Simulation summary

According to HSE06, Sr₂Ru₂NiIrAs₄ (C222, #21) (ε_biax = -3.6% in the (010) plane) has a computed band gap of 0.0 eV.
At the DD-r2SCANH level, Ba₂SeS₂ (Cmc2₁, #36) shows a computed band gap of 3.1 eV.
At the HISS level, ordered Cd₀.₄Mg₀.₆S₀.₄Te₀.₆ (R3m, #160) (ε_biax = +1% in the (0001) plane) shows a computed band gap of 1.9 eV.
At the vdW-DF2 level, antiperovskite Sr3PbO (Pm-3m) shows a computed band gap of 0.0 eV.
According to HSE06+D3, LuScTe₂BrCl (Pmm2, #25) (ε_biax = -1.5% in the (001) plane) has a computed band gap of 1.2 eV.
At the PBE0 level, ordered In₀.₅Ga₀.₅Sb (P4̄m2, #115) (+1.8% [110]/[001] shear strain) shows a computed band gap of 0.8 eV. As measured, unstrained In0.5Ga0.5Sb (alloy, F-43m) has a band gap of 0.34 eV.
At the HSEsol level, RuRh₄Ga₅ (P4/mmm, #123) shows a computed band gap of 0.0 eV.
According to PBEsol+D3(BJ), Sn₃Ge₄C (P3m1, #156) (+1% [0001] uniaxial strain) has a computed band gap of 0.0 eV.